Computed values

At the B2GP-PLYP-D3(BJ)//ωB97X-D3(BJ) level, the gas-phase dissociative electron attachment e⁻ + SiMe3I → SiMe2I⁻ + CH3 (remark: not checked against measurements) shows a thermochemical threshold energy at 0 K of 2.05 eV.

According to r²SCAN+rVV10 + harmonic transition-state theory on rescaled rev-vdW-DF2 geometries and vibrations, H diffusion from below toward the Si-terminated (111) facet of C54 TiSi<sub>2</sub> (axes a < b < c, the most weakly bound atom of an adsorbed layer of 10.3 H atoms/nm² (7 per cell), with the others left on the surface, from its most stable site 2.15 to 4.3 Å deep to that up to 2.15 Å deep, no tunneling) (remark: not checked against measurements; the clean surface is partly reconstructed; the shallow and deep sites lie at nearly one depth; the layer reconstructs the surface, and other reconstructions may be lower) has a log10 of the rate constant in s⁻¹ (200 °C) of 11.9, a log10 of the rate constant in s⁻¹ (300 °C) of 12.2 and a log10 of the rate constant in s⁻¹ (400 °C) of 12.3.

At the r²SCAN+rVV10//rev-vdW-DF2 level, the reaction Ru(tmm)(CO)3* → Ru(CH2C(CH)CH2)(CO)3* + H* on Ru(0001) precovered with 3.8 NH per nm² (1.59 nm² cell, tmm: trimethylenemethane) (remark: the same calculation in rev-vdW-DF2 missed its lab check on clean surfaces' barriers) shows an energy of the transition state relative to the gas-phase reactant of -3.00 eV and an energy of the transition state less that on the clean surface, both relative to the gas of 0.61 eV.

At the HSE06 level, Mn on Ga's site in alpha-Ga2O3 [R-3c] (remark: this method missed its lab check) shows a lowest stable charge of -1 e.

At the HSE06 ΔSCF on r²SCAN+rVV10 geometries level, a C atom (bonded to 3 H and N; the lower in binding energy of 2 such) of gaseous N,N'-dimethylacetamidine (HMe-amd) (isolated molecule) shows a core-level C 1s binding energy (from the vacuum level, calibrated to one measured line) of 290.88 eV and a core-level C 1s binding-energy shift (relative to C bonded to 4 H in gaseous CH4) of 0.04 eV.

According to r2SCAN, an In atom (bonded to 6 O at 2.17 to 2.36 Å) in amorphous-phase InGaZnO<sub>4</sub> (quenched sample no. 1, free of defects) (remark: such values missed their lab check, which had only other elements; a learned potential made the glass; the sign means little, as η is near 1) has a quadrupole coupling C_Q of ¹¹⁵In of 103 MHz and a field-gradient asymmetry η of 0.91.

At the RPBE level, the Sc adatom on the Al/Sc-terminated (111) surface of Cu3Au-type Al<sub>3</sub>Sc (ideal truncation of the bulk crystal) (remark: not checked against measurements) shows an effective formation energy (against the bulk, stoichiometric crystal at 300 °C) of 1.50 eV.

According to HSE06 on r²SCAN geometries, SiC (polytype 3C, space group F-43m, dopant Te, C-site dopant occupancy 6.25%, concentration 3.0×10²¹ cm⁻³) (regularly spaced neutral dopants, constrained to the pristine r2SCAN cell, no SO coupling) (remark: this method missed its lab check; the mass is rough, as the band is strongly mixed) has an optical effective mass of the electrons of 0.428 m_e and a unscreened plasma energy of 4.41 eV.

At the PBE0-D3(BJ)//ωB97X-D3(BJ) level, gaseous GeMe3(SMe) (name: (methanethiolato)trimethylgermane) (remark: not checked against measurements) shows a vertical ionization energy of 8.28 eV and an adiabatic ionization energy of 8.03 eV.

According to r²SCAN with semicore states, an O atom (bonded to 3 In and 1 Zn at 1.93 to 2.59 Å) in amorphous In-Zn oxide (In:Zn = 5:1) (defect-free, quenched sample 1) (remark: such values missed their lab check; a learned potential made the glass) has a quadrupole coupling C_Q of ¹⁷O of 3.50 MHz.

According to one-shot HSE06 on r²SCAN+rVV10 orbitals and geometries, a free-standing (101)-oriented anatase TiO<sub>2</sub> film (I41/amd, 4 cation layers thick) (cell: 2×1, cell area: 39 Å², H<sub>2</sub>O uptake: 2 per face per cell) (remark: not checked against measurements; sensitive to the arrangement of H) has a change in ionisation energy from the bare film (from the bulk band edge, mean of both faces) of -1.10 eV.

According to rev-vdW-DF2, CO adsorbed on Si-terminated MnP-type RhSi(011) (axes b < a < c) (remark: this method missed its lab check) has an adsorption energy (negative if bound) of -1.28 eV and a formation energy (against CH4(g), H2O(g) and H2(g)) of 1.47 eV.

At the HSE06 (partly with r²SCAN force constants) + 3- and 4-phonon and isotope scattering level, cubic InAs [F-43m] (remark: not checked against measurements) shows a mean phonon scattering rate at 300 K (0.5 THz) of 2.4 ns⁻¹, a mean phonon scattering rate at 300 K (1 THz) of 4.0 ns⁻¹, a mean phonon scattering rate at 300 K (1.5 THz) of 22 ns⁻¹ and a mean phonon scattering rate at 300 K (2 THz) of 88 ns⁻¹.

At the r2SCAN level, an O atom (bonded to 4 Zn; 3.46 Å from the defect) at an O vacancy holding two H (charge +2; as one H on metal and a hydroxyl; the missing O was bonded to 1 Ga and 3 Zn; nearest metals Ga at 1.9 Å, Zn at 1.9 Å, Zn at 2.1 Å, Zn at 2.8 Å and Zn at 3.3 Å) in amorphous GaZnO_x (Ga/Zn = 1/2) (remark: such values missed their lab check; a learned potential made the glass) shows a quadrupole coupling C_Q of ¹⁷O of 4.63 MHz and a field-gradient asymmetry η of 0.10.

According to r²SCAN+rVV10, the reaction Hf(NMe2)4 → C8H23HfN4* + H* (by C-H scission; Hf(NMe2)4 = tetrakis(dimethylamido)hafnium) at a full inhibitor layer of acetic acid (bound by AcOH → C2H3O2* + ½ H2; 6.7 per nm²), less one molecule per cell, on bare copper(111) (A = 1.48 nm² per cell) has a Bader charge of the reacting Cu atom at the transition state of 0.11 e, a Bader charge of the reacting C atom at the transition state of 0.52 e and a Bader charge of the reacting H atom at the transition state of -0.24 e.

According to scalar-relativistic r²SCAN, the O + Ir system (two neutral atoms in free space) (pair potential normalized to the Coulomb repulsion of the bare nuclei, lowest electronic state obtained) (remark: not checked against measurements; lacks spin-orbit coupling, which matters here) has a screening function (1.4 Å apart) of -0.000310 and a screening function (1.5 Å apart) of -0.000694.

At the r2SCAN level, Si on Ga's site in wurtzite GaN [P63mc] shows a Bader charge of the Si atom (defect charge +1) of 3.15 e.

At the HSE06 level, La-site Mn (Mn<sub>La</sub>) in A-type La<sub>2</sub>O<sub>3</sub> (charge-state-specific ground-state geometry) (remark: the supercell may bias an open shell's anisotropy; not checked against measurements) shows a slope of the formation energy with tensile biaxial strain in the (001) plane (charge +2, Fermi level at the valence band top) of 166 meV/% and a slope of the formation energy with tensile strain under uniaxial stress along [100] (charge +2, Fermi level at the valence band top) of 28 meV/%.

At the a collision-limit estimate on r²SCAN-D4//PBE0-D3(BJ) with Lindemann falloff level, the gas-phase reaction SiCl3CH2CHCH2 → CH2CHCH2 + SiCl3 (remark: not checked against measurements) shows a log10 of an upper bound on the rate constant in s⁻¹ (300 °C, in 100 Pa of N2) of -6.8.

At the BEEF-vdW on rescaled rev-vdW-DF2 geometries level, RuSi(110) (CsCl prototype, Ru/Si termination) with Al on one Si site 4.2 Å deep (remark: the same calculation in rev-vdW-DF2 missed its lab check on pure metals) shows a substitution energy (Al taken from solid Al, Si returned to solid Si) of -0.49 eV.

According to rev-vdW-DF2 on r²SCAN+rVV10 geometries, individual Mg atom on a free-standing 1H-WSe<sub>2</sub> monolayer in which O occupies one Se site of the upper Se plane (remark: the same calculation in r2SCAN+rVV10 missed its lab check) has a binding energy (at its deepest site, against the free atom, positive if bound) of 0.79 eV, an energy relative to the free atom (at the transition state for passing through) of 3.87 eV, an energy relative to an adatom on the pristine sheet (at its deepest site) of -0.54 eV and an energy relative to an adatom on the pristine sheet (at the transition state for passing through) of 4.13 eV.

According to r²SCAN+rVV10, SiCl<sub>2</sub>/β-Si<sub>3</sub>N<sub>4</sub>(0001) with 6.0 NH<sub>2</sub> and 6.0 NH per nm² (intact molecule, surface coverage 0.67 nm^-2) (remark: at best metastable, as a reacted form is lower in r2SCAN+rVV10) has a deformation energy of the surface of 0.51 eV, a deformation energy of the adsorbate of 0.13 eV, an interaction energy of the deformed adsorbate and surface of -2.31 eV, a nonlocal dispersion term of the adsorption energy of -0.27 eV, a zero-point energy change on adsorption of 0.04 eV and a highest harmonic wavenumber of the adsorbate of 440 cm-1.

According to RPBE, substitutional C on the Si site at the CoSi<sub>2</sub>(111)/3C-SiC(111) coincidence interface (both sides Si-terminated) (Γ = 1/1.10 atoms/nm², 9:13 interface supercell, twisted by 13.9°, SiC lattice strained 1.5% and 1.5%) (remark: the same calculation in r2SCAN missed its lab check; an idealized interface, with no sites tried inside the SiC) has a Rice-Wang change in the work of separation per solute atom (negative if embrittling) (solute on the CoSi2 fracture surface) of 0.75 eV.

According to PBE0-D3(BJ)//ωB97X-D3(BJ), the gas-phase dissociative ionization e⁻ + MeSH → SMe + H⁺ + 2 e⁻ (parent molecule: methanethiol) (remark: not checked against measurements) has a thermochemical threshold energy at 0 K of 17.18 eV.